DFT results

We ran r2SCAN meta-GGA on AgPtLa2 [P21/m] and found that its volume is 27 Å³ per atom.
We ran r2SCAN+rVV10 on AuCs4HCl2 [P2/m] and found that its electron effective mass is 0.56 electron masses.
We ran r2SCAN meta-GGA on Cu3Ni2Y [P6/mmm] and found that its volume is 14 Å³ per atom.
When Al8Hf3Y [R3m] is calculated with r2SCAN meta-GGA, the volume is 18 Å³ per atom.